When Au4Ag2CaGe (R-3m, rhombohedral) is calculated with r²SCAN, the theoretical E_gap is 0.00 eV. When Sc2IrAl8 (P4/mmm) is calculated with r²SCAN, the theoretical E_gap is 0.00 eV. When CeMnON (Pmc21) is calculated with r²SCAN, the theoretical E_gap is 0.06 eV. When HfSrNaSbO6 (F-43m, cubic) is calculated with HSE, the theoretical E_gap is 5.46 eV. We ran HSE on ReRb3H8 (I-42m, tetragonal) and found that its theoretical E_gap is 3.24 eV. We ran HSE on Nb4PdS8 (P63/mmc, hexagonal) and found that its theoretical E_gap is 0.00 eV. When AuRb2O2 (I4/mmm, tetragonal) is calculated with HSE, the theoretical E_gap is 1.59 eV. When austinite (calcium zinc arsenate hydroxide) is calculated with HSE, the theoretical E_gap is 4.87 eV. We ran HSE on C5H3NOS (P21/c, monoclinic) and found that its theoretical E_gap is 3.55 eV. We ran HSE on CsH2PO4 (P21) and found that its theoretical E_gap is 7.07 eV. We ran HSE on CdAg2Cs3F9 (P-3m1, trigonal) and found that its theoretical E_gap is 0.41 eV. We ran HSE on ZrMo2O8 (P-31c) and found that its theoretical E_gap is 4.49 eV.